{"formula": "KIn3As2Se2", "sg": "I-4m2, tetragonal", "xc": "r2SCAN+rVV10", "net magnetic moment [μB per atom]": 0.00}
{"formula": "Na3BiSe4", "sg": "I-43m, cubic", "xc": "r2SCAN+rVV10", "net magnetic moment [μB per atom]": 0.00}
{"formula": "Ni2GeSi", "sg": "P21/m", "case": "(001) surface, sites: 1", "xc": "RPA, on RPBE's structures", "adsorption energy of H in the RPA [eV]": -0.24, "adsorption energy of Cl in the RPA [eV]": -1.00, "adsorption energy of H less that of Cl in the RPA [eV]": 0.77}
{"formula": "Sr3LaMnCrO8", "sg": "Amm2, orthorhombic", "case": "(110)-oriented surface", "xc": "the study of adsorption in HSE06 (starting from r2SCAN's structures)", "adsorption energy of OH by HSE06 [eV]": 0.29}
{"formula": "Ca3SbN", "sg": "Pm-3m", "case": "(210) surface", "xc": "r2SCAN+rVV10", "surface energy [J/m²]": 1.25}
{"formula": "YPd5Tl2", "sg": "I4/mmm", "case": "(001) surface", "xc": "DFT-r2SCAN", "work function [eV]": 3.53}
{"formula": "BaRuO4", "sg": "I4_1/a, tetragonal", "xc": "DFT-r2SCAN", "volume [Å³ per atom]": 16.7}
{"formula": "HfTiN", "sg": "Cmmm", "xc": "DFT-r2SCAN", "bulk modulus [GPa]": 208}
{"formula": "Ta5ReSi2", "sg": "P-4m2, tetragonal", "xc": "DFT-r2SCAN", "density [g/cm³]": 14.90, "energy above competing phases [meV/atom]": 209, "cohesive energy [eV/atom]": 7.47, "states at Fermi level [per eV per atom]": 0.26}
{"formula": "Ca4Ni4MnO3(PO4)(P2O7)3", "sg": "P1", "xc": "r2SCAN+U", "volume [Å³ per atom]": 11.4}
{"formula": "MgSc5N6", "sg": "C2/m, monoclinic", "xc": "DFT-r2SCAN", "formation energy [eV per atom]": -1.86}
{"formula": "Ba3Hf5O13", "sg": "I-4m2", "xc": "DFT-r2SCAN", "volume [Å³ per atom]": 14.3}